CsTlCl3 (Fm-3m), +2% uniaxial strain along [111], other dimensions held by DFT (r2SCAN) -> hole effective mass mh* harmonically averaged over directions 0.625 m_e, strain energy 0.959 meV per atom, longitudinal stress in uniaxial tension (+) or compression (−) 0.415 GPa